Calculated properties

Cs2PbTa2O7 (Imm2) was studied in DFT (r2SCAN), where its E_above_hull equals 18 meV/atom, its cohesive energy per atom equals 5.90 eV atom⁻¹, its ρ_calc equals 7.95 g cm⁻³ and its formation energy per atom including spin-orbit coupling equals -2.542 eV atom⁻¹.